Computed values

[CCSD(T)//ωB97X-D3(BJ)] gaseous MgBr, name: magnesium monobromide (remark: not checked against measurements): VIE = 7.66 eV, adiabatic ionization energy (AIE) = 7.61 eV, vertical electron affinity = 1.54 eV, electron affinity E(optimized neutral) − E(optimized anion) = 1.68 eV, vertical detachment energy (VDE) of the anion = 1.80 eV
[CCSD(T)//ωB97X-D3(BJ)] gaseous TiCl3(OH), name: trichloro(hydroxo)titanium (remark: not checked against measurements): VIE = 11.54 eV, adiabatic ionization energy (AIE) = 11.03 eV, vertical electron affinity = 1.66 eV
[PBE0-D3(BJ)//ωB97X-D3(BJ)] gaseous GeEtCl2, name: dichloro(ethyl)germanium (remark: not checked against measurements): VIE = 8.54 eV, adiabatic ionization energy (AIE) = 7.54 eV, vertical electron affinity = 1.89 eV, electron affinity E(optimized neutral) − E(optimized anion) = 2.72 eV, vertical detachment energy (VDE) of the anion = 3.26 eV
[B2GP-PLYP-D3(BJ)//ωB97X-D3(BJ)] gaseous RuF2Cl, name: chlorodifluororuthenium (remark: not checked against measurements): VIE = 10.51 eV, electron affinity E(optimized neutral) − E(optimized anion) = 3.15 eV, vertical detachment energy (VDE) of the anion = 4.05 eV